DFT results

At the PBE0-D3(BJ) level, the gas-phase reaction Si(nBu)(OMe)3 → Si(OMe)3 + nBu shows an initial-state Si-C bond length for the ligand that is lost of 1.853 Å, a total bond order to the leaving ligand (Wiberg-Mayer analysis) of 0.81, a compliance-based force constant of the bond that breaks of 303 N/m, a q_Bader(LG), reactant (LG = leaving group) of -0.69 e and a vertical electronic dissociation energy (unrelaxed fragments) of 429 kJ/mol. At the PBE0-D3(BJ) level, the gas-phase reaction SiHMe(OEt)2 → SiH(OEt)2 + Me shows an initial-state Si-C bond length for the ligand that is lost of 1.854 Å, a total bond order to the leaving ligand (Wiberg-Mayer analysis) of 0.87, a compliance-based force constant of the bond that breaks of 303 N/m, a q_Bader(LG), reactant (LG = leaving group) of -0.70 e and a vertical electronic dissociation energy (unrelaxed fragments) of 437 kJ/mol.